{"compound": "Ge2Cd2SeTe3", "space_group": "P3m1", "method": "LAK", "N(E) within ~0.2 eV of E_F [states/eV per atom]": 0.210}
{"compound": "trigonal IrCu₄Ag", "space_group": "#156", "system": "+3% [112̄0] uniaxial strain, lateral dimensions fixed", "method": "HSE06", "remark": "doubtful: the average over energy may be far from the value at the Fermi level itself, and can even change the other way", "N(E) within ~0.2 eV of E_F [states/eV per atom]": 0.391}
{"compound": "cubic lanthanum nitride (LaN)", "space_group": "#225", "system": "constrained to the ThN lattice", "method": "MS2", "N(E) within ~0.2 eV of E_F [states/eV per atom]": 0.177, "Fermi-surface average of v_F [10⁵ m/s]": 3.826}
{"compound": "tetragonal Ag₂CuInS₄", "space_group": "#121", "system": "(001) in-plane biaxial strain of +0.8%", "method": "PBEsol", "remark": "doubtful: the average over energy may be far from the value at the Fermi level itself, and can even change the other way", "N(E) within ~0.2 eV of E_F [states/eV per atom]": 0.668}
{"compound": "tetragonal ZrTiPt₂Pd₄", "space_group": "#123", "method": "PBEsol", "N(E) within ~0.2 eV of E_F [states/eV per atom]": 0.377}
{"compound": "tetragonal TiRh₄Zn₂Ge", "space_group": "#123", "system": "+2% (001) biaxial strain, out-of-plane dimension fixed", "method": "MGGAC", "N(E) within ~0.2 eV of E_F [states/eV per atom]": 0.334}
{"compound": "rhombohedral Nb₄GaC₂", "space_group": "#166", "method": "r2SCAN+rVV10", "N(E) within ~0.2 eV of E_F [states/eV per atom]": 0.399}
{"compound": "orthorhombic RuVMo₂N₂", "space_group": "#38", "method": "r²SCAN", "N(E) within ~0.2 eV of E_F [states/eV per atom]": 0.857}